First-principles data

HgK6Cl8 (Fm-3m, cubic); HSE06; calculated band gap: 4.14 eV
ZnNa2H4 (I-42d, tetragonal); r2SCAN; atomic volume: 14.1 Å³ per atom
thorium nitride iodide (ThNI) (Pmmn, orthorhombic); HSE06; calculated direct gap Eg^dir: 3.80 eV
FeSbSe3 (R3m, rhombohedral); r²SCAN+rVV10; E_form: -0.25 eV/atom